AuCd-type MoPt, neutral platinum vacancy (VPt), Pt-rich
functional: r2SCAN
energy of formation with atoms fixed at their unrelaxed positions: 3.38 eV

Ga2La6Y (space group No. 12)
functional: r2SCAN
electric field gradient V_zz at Y: 3.64 ×10²¹ V/m²
EFG asymmetry parameter η at the Y site: 0.39
electric field gradient V_zz at Ga: 3.19 ×10²¹ V/m²
EFG asymmetry parameter η at the Ga site: 0.03
magnitude of e²qQ/h at the Ga site: 13.2 MHz
highest ν_NQR(Ga): 6.59 MHz

Sb8Te9 (space group No. 166)
functional: r2SCAN+SOC
remark: The undoped crystal's own electrons and holes change the coefficient by 10 μV/K or more up to 10¹⁹ per cm³ at 300 K, up to 10²⁰ at 600 K and up to 10²⁰ at 900 K, and the second set's often at heavier doping and lower temperature too. Those values, of which some even have their sign reversed, hang on the overlap, and on giving electrons and holes the same relaxation time. r2SCAN can close a real gap. HSE06 gives these bands no gap
intrinsic S at 900 K: -8 μV/K

CaYZnIn (space group P4mm)
functional: r2SCAN
magnitude of e²qQ/h at the In site: 133 MHz
highest ν_NQR(In): 22.1 MHz

As4Cd2SiSn (space group No. 121), hole-type charge carriers
functional: HSE06+SOC
maximum S²σ/τ at room temperature: 14 ×10¹⁰ W/(m K² s)
maximum S²σ/τ at 600 K: 42 ×10¹⁰ W/(m K² s)
maximum S²σ/τ at 900 K: 71 ×10¹⁰ W/(m K² s)

In2IrO6 (space group P42/mnm), 193Ir Mössbauer spectrum
functional: r2SCAN
Ir quadrupole splitting: -6.25 mm/s
electric field gradient V_zz at Ir: -38.7 ×10²¹ V/m²

TiIr4Zn2Sn (space group P4/mmm)
functional: r2SCAN
electric field gradient V_zz at Ir: 11.3 ×10²¹ V/m²
EFG asymmetry parameter η at the Ir site: 0.19

monoclinic Nb2Se3(10-1)/cubic PbTe(100) stack
functional: r2SCAN+rVV10 with HSE06 band edges
remark: this method failed a lab check: a barrier's change between two metals on one substrate
electron injection barrier: 0.02 eV
hole injection barrier: 0.18 eV